Relaxed structures from a DFT study of interstitial Zn at the Sb core of the 30° Shockley partial in AlSb (F-43m)

They can include metastable forms and reference structures, such as a clean host or a free molecule. Learned potentials proposed many of the starting structures, and made any amorphous part.

The defect in the dipole's cell (Al288Sb288Zn, charge +2), relaxed in r2SCAN:
577
Lattice="23.3494 -21.4254 1.0394 22.1577 21.4254 -0.9375 0 0 17.4789" pbc="T T T"
Sb 13.611 10.252 -0.399
Al 31.297 10.992 -0.326
Al 16.154 11.133 -0.262
Sb 18.73 6.687 -0.211
Sb 26.305 6.665 -0.179
Al 28.823 7.531 -0.239
Al 21.26 7.562 -0.176
Sb 21.225 10.236 -0.191
Sb 28.766 10.218 -0.243
Al 23.748 11.116 -0.186
Sb 16.181 13.814 -0.234
Al 18.718 14.7 -0.156
Al 26.247 14.681 -0.182
Al 18.809 4.017 -0.139
Al 26.387 3.989 -0.119
Sb 23.738 13.793 -0.147
Sb 18.786 17.376 -0.063
Sb 26.271 17.355 -0.095
Al 24.005 0.432 0.039
Al 16.597 0.474 0.045
Al 21.318 18.288 -0.036
Sb 14.121 -0.445 0.133
Al 14.269 -3.098 0.294
Al 29.272 -3.12 0.254
Sb 31.912 -7.56 0.422
Sb 34.464 -3.91 0.416
Al 11.745 -6.911 0.491
Al 34.444 -6.613 0.524
Sb 11.777 -4.235 0.502
Sb 9.135 -7.679 0.632
Zn 9.171 -4.985 0.726
Al 6.581 -3.107 0.784
Al 37.023 -3.065 0.91
Sb 6.691 -0.432 0.935
Al 4.227 0.5 1.047
Sb 44.895 -0.459 1.167
Al 42.393 0.45 1.233
Sb 4.606 3.149 1.32
Sb 37.193 -0.406 1.367
Al 7.173 4.019 1.395
Sb 7.238 6.695 1.495
Al 37.579 4.074 1.616
Sb 37.622 6.737 1.656
Al 9.789 7.554 1.703
Sb 12.44 3.082 1.828
Sb 35.072 3.256 1.809
Al 32.586 7.595 1.805
Al 12.344 11.175 1.761
Sb 14.911 6.686 1.869
Sb 30.092 6.672 1.94
Sb 17.428 10.247 1.936
Sb 32.582 10.271 1.855
Sb 10.44 -0.653 1.988
Al 14.975 4.012 1.955
Al 30.159 3.991 2.004
Sb 22.524 6.669 2.017
Al 25.045 7.547 2.009
Al 17.449 7.571 1.961
Sb 25.003 10.223 1.996
Al 19.96 11.129 1.993
Al 27.519 11.095 1.965
Sb 19.973 13.806 2.032
Sb 27.489 13.773 1.984
Sb 32.741 -0.455 2.119
Sb 20.078 3.115 2.069
Sb 27.652 3.103 2.07
Al 22.602 3.996 2.082
Al 22.495 14.699 2.052
Sb 22.55 17.375 2.143
Al 25.06 18.298 2.12
Sb 25.303 -0.461 2.219
Al 20.247 0.449 2.243
Al 27.815 0.43 2.181
Sb 17.734 -0.446 2.293
Al 12.833 0.465 2.267
Sb 20.399 -18.296 2.396
Al 22.915 -17.386 2.359
Sb 22.99 -14.713 2.441
Al 22.996 -6.688 2.448
Sb 22.931 -4.015 2.374
Al 17.894 -3.116 2.401
Al 25.455 -3.13 2.38
Al 17.975 -13.809 2.505
Al 25.517 -13.82 2.451
Sb 17.982 -11.137 2.534
Sb 25.547 -11.145 2.482
Al 28.079 -10.259 2.53
Al 20.499 -10.249 2.483
Sb 20.475 -7.576 2.465
Sb 28.073 -7.582 2.5
Al 15.438 -6.717 2.544
Sb 15.383 -4.037 2.511
Sb 30.565 -4.012 2.48
Al 33.091 -3.079 2.533
Al 30.606 -6.688 2.582
Al 35.054 0.716 2.619
Sb 33.166 -11.177 2.69
Al 12.955 -10.308 2.673
Sb 12.932 -7.639 2.725
Sb 35.715 -7.554 2.741
Al 10.433 -3.235 2.674
Al 7.834 -6.798 2.893
Sb 7.852 -4.077 2.95
Al 38.264 -6.699 2.98
Al 8.16 0.474 3.006
Sb 38.322 -4.021 3.07
Al 40.882 -3.141 3.17
Sb 3.072 -0.452 3.241
Al 0.573 0.466 3.302
Sb 41.15 -0.473 3.399
Al 38.651 0.398 3.504
Sb 8.504 3.091 3.563
Sb 38.802 3.1 3.751
Al 11.083 3.922 3.949
Sb 11.075 6.621 3.918
Al 36.37 7.6 3.861
Al 33.867 4.171 4.005
Sb 33.83 6.814 3.999
Al 13.611 7.559 4.03
Sb 13.611 10.252 3.972
Al 28.828 7.551 4.131
Sb 28.79 10.228 4.132
Al 16.151 11.139 4.11
Al 31.297 11.119 4.05
Sb 16.171 13.822 4.141
Sb 16.259 3.118 4.18
Sb 31.425 3.102 4.176
Al 18.797 4.004 4.236
Al 26.387 3.989 4.249
Sb 18.724 6.677 4.16
Sb 26.315 6.665 4.189
Al 21.255 7.559 4.196
Sb 21.227 10.235 4.179
Al 23.749 11.12 4.187
Sb 23.757 13.8 4.222
Al 18.709 14.701 4.22
Al 26.274 14.686 4.202
Al 31.521 0.404 4.329
Sb 23.875 3.106 4.275
Sb 18.767 17.377 4.32
Sb 26.319 17.37 4.268
Al 21.298 18.287 4.342
Sb 21.538 -0.454 4.416
Sb 29.02 -0.463 4.411
Al 24.044 0.436 4.395
Al 16.419 0.459 4.446
Sb 24.161 -18.285 4.538
Al 21.667 -3.124 4.55
Al 19.143 -17.4 4.598
Al 26.694 -17.378 4.553
Sb 26.778 -14.705 4.64
Al 21.73 -13.822 4.634
Sb 24.26 -7.58 4.642
Sb 19.152 -4.019 4.584
Sb 26.731 -4.024 4.588
Al 29.257 -3.125 4.631
Sb 13.883 -0.461 4.569
Sb 19.214 -14.72 4.674
Al 29.317 -13.82 4.709
Sb 21.751 -11.145 4.666
Sb 29.359 -11.14 4.728
Al 16.727 -10.259 4.729
Al 24.276 -10.255 4.663
Sb 16.701 -7.587 4.719
Al 19.216 -6.691 4.65
Al 26.79 -6.698 4.67
Al 14.11 -3.124 4.681
Sb 14.22 -11.166 4.832
Al 31.9 -10.249 4.849
Sb 31.917 -7.556 4.791
Sb 34.483 -3.907 4.781
Al 11.637 -6.712 4.888
Al 34.451 -6.612 4.89
Sb 11.606 -4.017 4.915
Sb 9.142 -7.63 5.027
Al 35.114 0.716 5.234
Al 6.643 -3.095 5.258
Al 37.064 -3.099 5.26
Sb 6.97 -0.441 5.25
Al 4.425 0.473 5.381
Sb 44.816 -0.459 5.564
Al 42.315 0.452 5.64
Sb 37.43 -0.473 5.716
Sb 4.635 3.138 5.681
Al 7.191 4.011 5.747
Sb 7.249 6.69 5.851
Al 37.606 4.077 5.956
Sb 37.63 6.74 6.025
Sb 35.116 3.234 6.134
Al 9.795 7.555 6.065
Al 12.344 11.178 6.131
Sb 12.404 3.057 6.221
Sb 14.9 6.67 6.243
Al 32.576 7.618 6.209
Sb 32.567 10.28 6.219
Al 14.952 3.99 6.333
Al 30.147 3.998 6.341
Sb 30.086 6.676 6.308
Al 17.441 7.562 6.33
Sb 17.425 10.24 6.302
Al 27.52 11.097 6.328
Sb 20.084 3.116 6.436
Sb 27.643 3.103 6.44
Al 22.606 3.997 6.45
Sb 22.527 6.669 6.385
Al 25.047 7.547 6.374
Sb 25.005 10.222 6.365
Al 19.959 11.124 6.361
Sb 19.977 13.801 6.396
Sb 27.507 13.77 6.367
Al 22.5 14.697 6.416
Sb 32.961 -0.394 6.472
Sb 22.562 17.374 6.5
Al 25.076 18.297 6.483
Sb 17.765 -0.452 6.593
Sb 25.271 -0.465 6.611
Al 20.267 0.449 6.576
Al 27.772 0.43 6.582
Al 22.902 -17.385 6.733
Sb 20.382 -18.295 6.771
Sb 22.985 -14.71 6.813
Al 25.51 -13.811 6.824
Sb 20.47 -7.575 6.84
Al 22.992 -6.69 6.821
Sb 15.384 -4.037 6.84
Sb 22.925 -4.017 6.75
Sb 30.59 -3.989 6.844
Al 17.887 -3.122 6.757
Al 25.448 -3.133 6.754
Al 12.672 0.445 6.81
Al 17.979 -13.805 6.873
Sb 17.981 -11.133 6.908
Sb 25.547 -11.136 6.851
Al 28.082 -10.25 6.902
Al 20.498 -10.248 6.856
Sb 28.083 -7.571 6.869
Al 15.434 -6.71 6.904
Al 30.619 -6.672 6.949
Al 33.122 -3.043 6.89
Al 12.937 -10.303 7.012
Sb 12.933 -7.638 7.011
Sb 33.168 -11.177 7.057
Sb 35.711 -7.552 7.114
Al 7.853 -6.78 7.229
Al 10.376 -3.261 7.208
Sb 7.876 -4.117 7.337
Al 38.257 -6.694 7.362
Sb 38.305 -4.014 7.469
Sb 3.119 -0.448 7.534
Al 40.862 -3.131 7.554
Al 0.616 0.466 7.618
Al 8.007 0.505 7.573
Sb 10.373 -0.648 7.809
Sb 41.055 -0.456 7.822
Al 38.548 0.474 7.964
Sb 8.464 3.127 7.957
Sb 38.785 3.148 8.136
Al 36.363 7.608 8.227
Al 11.059 3.94 8.326
Al 33.866 4.05 8.348
Sb 11.067 6.634 8.29
Sb 13.612 10.254 8.34
Sb 33.853 6.725 8.354
Al 13.607 7.563 8.4
Al 31.288 11.128 8.41
Sb 16.28 3.119 8.545
Sb 31.39 3.13 8.533
Sb 18.73 6.686 8.528
Al 28.821 7.542 8.501
Sb 21.226 10.237 8.549
Sb 28.787 10.217 8.497
Al 16.154 11.135 8.477
Sb 16.182 13.815 8.506
Al 31.607 0.466 8.615
Sb 23.871 3.103 8.648
Al 18.806 4.016 8.6
Al 26.385 3.989 8.621
Sb 26.307 6.663 8.56
Al 21.26 7.563 8.563
Al 23.748 11.119 8.554
Sb 23.748 13.795 8.593
Al 18.719 14.7 8.583
Al 26.259 14.687 8.56
Sb 26.294 17.362 8.646
Sb 29.099 -0.454 8.745
Sb 18.79 17.376 8.677
Al 21.324 18.287 8.706
Sb 21.491 -0.453 8.797
Al 24.004 0.432 8.779
Al 16.582 0.466 8.785
Sb 24.171 -18.286 8.898
Al 26.704 -17.38 8.91
Al 21.651 -3.122 8.921
Sb 14.125 -0.481 8.873
Al 19.143 -17.393 8.977
Sb 19.212 -14.715 9.046
Sb 26.783 -14.707 9
Al 21.73 -13.819 9.007
Sb 21.755 -11.143 9.036
Al 24.279 -10.252 9.034
Sb 24.266 -7.577 9.011
Al 19.202 -6.687 9.023
Al 26.796 -6.691 9.038
Sb 19.135 -4.014 8.954
Sb 26.742 -4.016 8.955
Al 14.15 -3.159 9.037
Al 29.271 -3.12 8.993
Al 29.325 -13.83 9.072
Sb 29.361 -11.147 9.095
Al 16.711 -10.257 9.099
Sb 16.685 -7.583 9.09
Sb 14.194 -11.144 9.196
Al 31.899 -10.253 9.217
Sb 31.912 -7.559 9.161
Al 11.684 -6.869 9.237
Sb 11.721 -4.238 9.246
Sb 34.464 -3.909 9.155
Al 34.444 -6.612 9.263
Sb 9.137 -7.638 9.38
Al 6.628 -3.136 9.521
Al 37.023 -3.064 9.65
Sb 6.691 -0.449 9.675
Al 4.241 0.499 9.787
Sb 44.897 -0.459 9.907
Al 42.395 0.45 9.972
Sb 37.192 -0.405 10.107
Sb 4.606 3.15 10.06
Al 7.171 4.024 10.134
Sb 7.238 6.699 10.235
Al 37.578 4.075 10.356
Sb 37.621 6.738 10.394
Al 9.789 7.556 10.441
Sb 35.071 3.258 10.549
Al 32.583 7.607 10.542
Al 12.344 11.176 10.501
Sb 12.444 3.084 10.565
Sb 14.913 6.689 10.607
Sb 32.569 10.272 10.566
Sb 10.444 -0.656 10.733
Al 14.975 4.015 10.691
Al 30.158 3.992 10.743
Sb 30.092 6.671 10.676
Al 25.044 7.549 10.745
Al 17.45 7.573 10.699
Sb 17.429 10.249 10.675
Sb 25.006 10.224 10.734
Al 19.961 11.13 10.731
Al 27.521 11.102 10.685
Sb 27.514 13.776 10.721
Sb 20.078 3.116 10.807
Sb 27.652 3.102 10.808
Al 22.601 3.997 10.82
Sb 22.524 6.669 10.756
Sb 19.974 13.807 10.771
Al 22.498 14.698 10.787
Sb 32.741 -0.454 10.859
Al 27.815 0.429 10.92
Sb 22.557 17.375 10.885
Al 25.073 18.291 10.853
Sb 25.303 -0.461 10.958
Sb 17.735 -0.447 11.029
Al 20.245 0.449 10.982
Al 12.829 0.464 10.985
Sb 20.399 -18.296 11.135
Al 22.915 -17.387 11.098
Sb 22.93 -4.015 11.113
Al 17.887 -3.117 11.14
Al 25.453 -3.131 11.12
Sb 22.991 -14.713 11.18
Al 17.973 -13.807 11.245
Al 25.517 -13.82 11.191
Sb 25.547 -11.144 11.221
Al 20.497 -10.248 11.222
Sb 20.473 -7.575 11.203
Sb 28.073 -7.582 11.239
Al 22.995 -6.688 11.187
Sb 15.384 -4.032 11.232
Sb 30.565 -4.011 11.22
Sb 17.979 -11.135 11.271
Al 28.079 -10.259 11.269
Al 15.429 -6.706 11.285
Al 30.606 -6.688 11.321
Al 10.405 -3.266 11.345
Al 33.091 -3.078 11.272
Sb 33.166 -11.175 11.429
Al 12.938 -10.3 11.411
Sb 12.929 -7.634 11.439
Al 35.054 0.718 11.358
Sb 35.716 -7.553 11.48
Al 7.859 -6.768 11.569
Sb 7.897 -4.101 11.637
Al 38.264 -6.698 11.719
Al 8.17 0.474 11.73
Sb 38.323 -4.02 11.809
Al 40.883 -3.141 11.909
Sb 3.075 -0.456 11.978
Al 0.578 0.464 12.042
Sb 41.15 -0.473 12.138
Al 38.651 0.398 12.243
Sb 8.501 3.092 12.301
Sb 38.802 3.1 12.49
Al 36.37 7.6 12.599
Al 11.079 3.923 12.679
Al 33.866 4.172 12.746
Sb 11.075 6.622 12.656
Sb 33.829 6.816 12.733
Sb 13.612 10.252 12.711
Al 13.611 7.56 12.768
Al 16.151 11.14 12.849
Al 31.296 11.121 12.762
Sb 16.259 3.119 12.916
Sb 31.425 3.102 12.915
Sb 18.724 6.678 12.899
Sb 26.315 6.665 12.926
Al 21.255 7.559 12.934
Al 28.828 7.551 12.863
Sb 21.227 10.235 12.918
Sb 28.79 10.228 12.858
Al 23.75 11.12 12.921
Sb 16.171 13.822 12.88
Al 26.275 14.686 12.915
Sb 23.875 3.106 13.014
Al 18.797 4.005 12.974
Al 26.387 3.99 12.987
Sb 23.758 13.8 12.96
Al 18.709 14.701 12.958
Sb 26.327 17.369 13.018
Al 24.045 0.436 13.135
Al 31.52 0.404 13.069
Sb 18.768 17.377 13.059
Al 21.299 18.286 13.079
Sb 21.538 -0.454 13.155
Sb 29.019 -0.463 13.151
Al 16.421 0.459 13.179
Sb 24.162 -18.286 13.278
Al 19.143 -17.4 13.336
Al 26.694 -17.378 13.291
Sb 19.154 -4.019 13.32
Sb 26.731 -4.025 13.327
Al 21.668 -3.123 13.29
Sb 13.886 -0.462 13.292
Sb 19.214 -14.72 13.412
Sb 26.779 -14.705 13.38
Al 21.73 -13.822 13.373
Al 29.317 -13.819 13.449
Sb 21.751 -11.145 13.404
Al 24.276 -10.255 13.402
Sb 24.26 -7.58 13.381
Al 19.218 -6.691 13.39
Al 26.79 -6.698 13.41
Al 14.112 -3.124 13.398
Al 29.257 -3.125 13.37
Sb 29.36 -11.139 13.468
Al 16.727 -10.259 13.467
Sb 16.703 -7.587 13.453
Sb 31.917 -7.556 13.53
Sb 34.483 -3.907 13.52
Sb 14.22 -11.166 13.561
Al 31.9 -10.249 13.589
Al 11.636 -6.707 13.597
Al 34.451 -6.612 13.63
Sb 11.606 -4.012 13.607
Sb 9.141 -7.629 13.728
Al 6.651 -3.1 13.783
Al 37.064 -3.099 13.998
Sb 6.976 -0.449 13.978
Al 35.114 0.715 13.974
Al 4.43 0.469 14.115
Sb 44.816 -0.459 14.302
Al 42.315 0.452 14.379
Sb 4.636 3.135 14.418
Sb 37.43 -0.473 14.455
Al 7.191 4.012 14.481
Sb 7.248 6.69 14.592
Al 37.606 4.076 14.695
Sb 37.631 6.739 14.763
Al 9.795 7.555 14.803
Sb 35.116 3.233 14.873
Al 32.578 7.608 14.947
Sb 32.576 10.282 14.934
Al 12.344 11.178 14.87
Sb 12.399 3.057 14.956
Sb 14.899 6.668 14.982
Sb 30.085 6.677 15.044
Sb 17.425 10.239 15.042
Al 27.519 11.092 15.047
Al 14.952 3.988 15.069
Al 30.148 3.996 15.08
Sb 22.527 6.67 15.124
Al 25.047 7.546 15.11
Al 17.44 7.561 15.069
Sb 25.004 10.222 15.103
Al 19.959 11.124 15.099
Sb 19.976 13.801 15.135
Sb 27.488 13.769 15.102
Sb 32.961 -0.394 15.212
Sb 20.084 3.116 15.174
Sb 27.643 3.104 15.178
Al 22.607 3.997 15.189
Al 22.498 14.698 15.15
Sb 22.559 17.375 15.24
Al 25.071 18.301 15.212
Sb 17.765 -0.452 15.329
Sb 25.271 -0.464 15.35
Al 20.27 0.449 15.314
Al 27.772 0.43 15.322
Sb 20.382 -18.295 15.51
Al 22.903 -17.386 15.471
Sb 22.927 -4.017 15.49
Al 17.898 -3.119 15.495
Al 25.449 -3.133 15.494
Al 12.674 0.444 15.523
Sb 22.985 -14.711 15.552
Al 17.981 -13.807 15.612
Al 25.511 -13.812 15.563
Sb 17.983 -11.135 15.644
Sb 25.548 -11.137 15.591
Al 20.5 -10.249 15.595
Al 28.082 -10.25 15.642
Sb 20.473 -7.576 15.579
Sb 28.083 -7.571 15.609
Al 15.447 -6.72 15.643
Al 22.994 -6.69 15.561
Sb 15.387 -4.044 15.561
Sb 30.59 -3.989 15.584
Al 33.123 -3.044 15.629
Al 12.954 -10.31 15.748
Sb 12.939 -7.644 15.719
Al 30.619 -6.672 15.688
Sb 33.168 -11.177 15.797
Sb 35.711 -7.552 15.853
Al 7.833 -6.807 15.905
Al 10.401 -3.25 15.886
Sb 7.834 -4.091 16.016
Al 38.257 -6.694 16.102
Sb 38.304 -4.014 16.208
Al 40.861 -3.131 16.292
Sb 3.119 -0.446 16.27
Al 8.001 0.501 16.298
Al 0.614 0.466 16.357
Sb 10.37 -0.654 16.543
Sb 41.055 -0.456 16.561
Al 38.548 0.473 16.704
Sb 8.464 3.122 16.692
Sb 38.785 3.147 16.875
Sb 11.065 6.631 17.029
Al 36.368 7.602 16.966
Al 11.059 3.937 17.065
Al 33.867 4.047 17.087
Sb 33.856 6.724 17.093
Al 13.607 7.561 17.139
Sb 16.281 3.124 17.284
Sb 31.39 3.13 17.273
Al 31.607 0.466 17.355
Sb 23.871 3.104 17.387
Sb 21.491 -0.452 17.537
Sb 29.099 -0.453 17.484
Sb 24.171 -18.286 17.637
Al 26.705 -17.381 17.647
Al 19.143 -17.394 17.716
Sb 26.783 -14.708 17.74
Al 21.73 -13.82 17.746
Sb 19.137 -4.015 17.694
Sb 26.743 -4.016 17.695
Al 21.655 -3.122 17.661
Sb 19.213 -14.716 17.786
Al 29.324 -13.831 17.811
Sb 21.756 -11.144 17.775
Sb 29.36 -11.148 17.835
Al 16.72 -10.263 17.838
Al 24.28 -10.252 17.774
Sb 16.691 -7.588 17.83
Sb 24.267 -7.577 17.751
Al 19.208 -6.689 17.762
Al 26.797 -6.691 17.778
Sb 14.202 -11.148 17.935
Al 31.899 -10.253 17.957
